Calculated properties

amorphous In-Ga oxide (In:Ga = 1:2), O atom (neighbours Ga at 1.92 Å (which has 6 O), In at 2.08 Å (6 O), In at 2.13 Å (5 O); 3.02 Å from the defect) at interstitial H (charge -1; as H on metal; nearest metals In at 1.8 Å, Ga at 2.1 Å, Ga at 3.1 Å, Ga at 3.4 Å and Ga at 3.7 Å); HSE06 ΔSCF on r2SCAN geometries (remark: not checked against measurements; a learned potential made the glass; usually not the lowest form at this charge; without the cell's charged background, about 0.2 eV higher per unit of positive charge); O 1s XPS binding energy shift vs. the mean over O atoms in the defect-free film: -1.35 eV
reaction 13/6 [Al(N(CH3)2)3]2(g) + TiBr4(g) → Al3Ti(s) + 4/3 AlBr3(g) + 13 CH3NCH2(g) + 13/2 H2(g); rev-vdW-DF2 (remark: this method missed its lab check, putting depositions too far uphill); ΔE_rxn (electronic): 22.23 eV; Gibbs free energy of reaction at 200 °C and 1 bar partial pressure of each gas: 6.58 eV; Gibbs free energy of reaction at 300 °C and 1 bar partial pressure of each gas: 3.84 eV; Gibbs free energy of reaction at 400 °C and 1 bar partial pressure of each gas: 1.09 eV
monoclinic hafnia (P21/c), defect pair of interstitial H and a N substitutional on O, charge +2, at a 3-fold site of O, C1 symmetry, local vibrational mode: the 2nd highest of 3, a bend or wag of H across its bond to N; PBEsol at r2SCAN's lattice; harmonic vibrational wavenumber: 1399 cm-1
a free-standing (100) film of 6 cation layers cut from monoclinic (P21/c) ZrO2, 2×1 cell, bare; one-shot HSE06 on r2SCAN+rVV10 orbitals and geometries (remark: this method missed its lab check; the k-mesh can miss a band edge); ionization energy from the bulk VBM averaged over both surfaces: 8.52 eV
AlZr3N (Cmcm), at the r2SCAN equilibrium geometry, lattice constants ordered a < c < b; r2SCAN + Boltzmann transport with a constant mean free path (remark: this method missed its lab check; so anisotropic that a polycrystal's value can lie far from the mean); ordinary low-field Hall coefficient RH for B ∥ a at 295 K (negative for electrons): 13.4 ×10⁻¹⁰ m³/C; ordinary Hall effect (OHE) coefficient in a weak b-axis magnetic field at 295 K (negative for electrons): 1.21 ×10⁻¹⁰ m³/C; low-field ordinary Hall coefficient RH at 295 K for B ∥ c: -1.72 ×10⁻¹⁰ m³/C; direction-averaged initial slope dρ_H/dB of the ordinary Hall resistivity at 295 K (negative if electron-like): 4.29 ×10⁻¹⁰ m³/C
electron-induced loss of a singly charged chlorine cation from gas-phase MoCl(CO)2 leaving neutral Mo(CO)2 and 2 free electrons; r2SCAN-D4//ωB97X-D3(BJ) (remark: not checked against measurements; a ground state's spin is unsure); minimum energy thermochemically required for the reaction at 0 K: 17.34 eV
gaseous SiClBrI2, name: bromochlorodiiodosilane; ωB97M-V//ωB97X-D3(BJ); cation relaxation energy (E_rearranged − E_neutral geometry): -0.49 eV; ΔE_relax (anion, neutral geometry → anion geometry): -1.17 eV
interstitial H near the interface of amorphous HfO2 on amorphous Al2O3, 4.6 Å into the amorphous Al2O3 from interface 2, bonded to 1 O at charge +1, bonded to 2 Al at charge -1; HSE06 (remark: one site in one model); total spin magnetization in charge state -1: 0.00 μ_B; H–Al bond length, the shortest bond of the H atom, in charge state -1: 1.772 Å; partial charge of the hydrogen atom from intrinsic atomic orbitals, charge state -1: -0.29 e